Ca2 Ir1 O6 Sc1 (C2/m)
functional: HSE06
calculated least direct gap: 0.92 eV

Ca1 Ir1 O6 Y1 (P3̄1c)
functional: HSE06
calculated least direct gap: 0.33 eV

O4 Sc1 U1 (P2₁/c)
functional: HSE06
calculated least direct gap: 3.60 eV

Eu2B5O9(OH)·H2O (P1)
functional: HSE06
calculated least direct gap: 3.09 eV